DFT results

formula; symmetry; case; method; remark; result
SrGaGe; P6_3/mmc; -; rev-vdW-DF2; -; net spin moment 0.00 μ_B/atom
Sc2Ti3Ge4 (001); P2_1/c; -; r2SCAN; -; WF 3.68 eV
Li2Pd3Au7; Fmmm; -; the Boltzmann equation for a metal (r2SCAN, scaled by Ziman's formula, with PBEsol's spin-orbit correction); -; r2SCAN Ziman electron-phonon resistivity at 77 K, SOC-corrected where applicable 1.33 uOhm cm
Ba2IrGa; R3m; -; r2SCAN+rVV10; -; bulk modulus B0 21 GPa
As4Te3S3; Pmc21; -; HSE06+D3; -; "calculated direct gap Eg^dir 0.43 eV; calculated band gap including spin-orbit coupling 0.28 eV; ρ_calc 5.55 g/cm^3; energy relative to the most stable decomposition products 87 meV/atom"
BaSbAs; P2_1/m; -; r2SCAN; -; "rms electron velocity at the Fermi level 5.54 10⁵ m/s; ħω_p,a 2.41 eV; ωp (E ∥ b) 4.05 eV; Drude plasma frequency for E ∥ c 0.97 eV"
Li4NiSb2O8; P21/c; -; r2SCAN+U; the magnetic order is undecided; net spin moment 0.13 μ_B/atom
Cs2K2Cd3O5; P-1; element: O; r2SCAN, with a core hole; -; "mean EB(O 1s) with the core hole included 527.53 eV; span of 1s XPS binding energies over all oxygen sites 0.41 eV"
Y3Ru2Ga9 (100); Immm; -; r2SCAN; -; specific surface energy 1.45 J m⁻²
AlSiCN; Pmn2_1; -; r2SCAN; -; formation energy from the elements -0.91 eV atom⁻¹
Mg3TeSe2; Cmc2_1; temperature: 600, bands: hse06, carriers: holes, doping: 19; AMSET without the carriers' screening of phonons (r2SCAN's bands fitted to HSE06's, with spin-orbit coupling); -; "p-type Seebeck coefficient S (10¹⁹ cm⁻³, 600 K, AMSET) 474 uV/K; (S²σ)_max for hole doping (AMSET, T = 600 K) 2.8 μW/(cm K²); p-type PF_max (AMSET, best axis, 600 K) 4.5 μW/(cm K²); thermoelectric power factor (PF) anisotropy ratio, best/worst axis, with hole doping optimized for the best axis (AMSET, T = 600 K) 2.7; dimensionless figure of merit at 600 K, optimized over hole concentration, for an assumed phonon thermal conductivity 0.15"
Hf4PdC3; P6_3/mmc; temperature: 300, grain: 20; Boltzmann equation in r2SCAN+rVV10; "without scattering by electrons; metallic, and in good metals electrons carry most of the heat; the lattice part leaves out scattering by electrons, so may be too high"; "mean κ_lat at T = 300 K obtained by solving the phonon Boltzmann equation with r2SCAN force constants 7.72 W m-1 K-1; lowest principal lattice thermal conductivity at 300 K from the phonon Boltzmann equation with r2SCAN force constants 3.72 W m-1 K-1; κph anisotropy ratio (max/min, 300 K, r2SCAN-BTE) 2.61; r²SCAN+rVV10 κl,avg at T = 300 K and grain size d = 20 nm 3.44 W m-1 K-1"
ZnSO3; Pnma; temperature: 300; Boltzmann equation in PET-MAD, on a structure that the potential relaxed and DFT didn't; -; "κC/(κP + κC) at 300 K (phonon BTE, ML potential) 27.24 %; 4-phonon scattering normalised by total scattering for heat-transporting modes at 300 K (phonon Boltzmann equation, MLFF) 15.9 %; κ-weighted median phonon MFP (MLIP, BTE, 300 K) 4.1 nm; κL along a at 300 K (MLIP, BTE) 1.30 W m-1 K-1; lattice thermal conductivity along the b axis at 300 K from the Boltzmann transport equation with a machine-learning potential 1.71 W m-1 K-1; c-axis phonon thermal conductivity κph at T = 300 K (Boltzmann transport equation, MLFF) 1.29 W m-1 K-1"
K3BAs2; C2/c; -; Boltzmann equation in r2SCAN; -; "proportion of κL due to wave-like phonon tunnelling at 300 K (Boltzmann equation, r2SCAN) 23.95 %; κph anisotropy ratio (max/min, 300 K, r2SCAN-BTE) 1.53; lowest principal lattice thermal conductivity at 300 K from the phonon Boltzmann equation with r2SCAN force constants 0.56 W m-1 K-1; mean relative phonon linewidth at 300 K (BTE, r2SCAN) 5.74 %; directionally averaged lattice contribution to the thermal conductivity at 300 K (DFT, r2SCAN) 0.70 W m-1 K-1"
Si2TeSe; R-3m; -; r2SCAN; -; cell volume per atom 22.2 Å³ per atom
HgGeS; Pmmn; -; r2SCAN+rVV10; -; "visible light transmittance of a film 10 nm thick 15 %; plasmonic quality factor −ε1/ε2 at 633 nm 0.00; spectral reflectance at 633 nm 51 %; ΔR between polarizations at 633 nm 10 points; redness minus yellowness (a* − b*) 0.4"